{"compound": "orthorhombic magnesium cadmium lead oxide (MgCd2PbO4)", "space_group": "Amm2", "method": "DFT (LDA)", "remark": "doubtful: it includes the strain energy of another functional's geometry", "enthalpy of formation [eV atom⁻¹]": -1.5}
{"compound": "orthorhombic intermetallic LaCuZn", "space_group": "Imm2", "method": "PET-OMat-S (machine-learned potential)", "enthalpy of formation [eV atom⁻¹]": -0.3}